Calculated properties

amorphous In₂O₃, In atom (bonded to 6 O at 2.11 to 2.35 Å) (the lower in coupling of 2 such), non-defective cell, melt-quench realization 5 by r2SCAN with semicore states (remark: such values missed their lab check, which had only other elements; a learned potential made the glass) → ¹¹⁵In nuclear quadrupole coupling constant (C_Q) -135 MHz
clean, dimerized Si₀.₅Ge₀.₅(100) with p(2x2) dimer buckling, C atom (bonded to H and 2 C, and to Si of the surface) of intact adsorbed RuCp2, surface concentration Γ = 0.82 nm⁻² by r2SCAN ΔSCF on r2SCAN+rVV10 geometries (remark: its lab check passed, but had no case like this; one random arrangement of the alloy; partly dissociated, with a bond stretched by over 18%) → C 1s BE (vs. E_vac of the adsorbate-free surface, one-point calibration to experiment) 289.25 eV